HSE run on Sc2Se2Te, 2D slab (remark: doubtful) finished: ionization potential (IP) = 5.78 eV
r2SCAN+rVV10 run on SrBaZr2O6 [P4/mmm] (remark: doubtful) finished: hole conductivity effective mass (directional harmonic mean) = 1.266 m₀